With r2SCAN, we obtain for Ga substituting for Al (next to 8 Al and 4 Cu) in CuAl3 (C2/m) (5.56% Ga) a D(E) averaged from about 0.4 eV below to about 0.4 eV above EF of 0.324 states/eV per atom. With PBEsol, we obtain for phosphorus substituting for sulfur (P_{S}) (next to 1 Nb and 2 W) in a sheet of NbWS4 (dopant: P, 4.17%) a D(E) averaged from about 0.4 eV below to about 0.4 eV above EF of 0.475 states/eV per atom.